Q: What does derived from r2SCAN, and from the RPA on the lowest face (on RPBE's orbitals, with r2SCAN's relaxation) give for L21 Fe2TiSi?
A: The Griffith fracture toughness (RPA) is 1.56 MPa √m.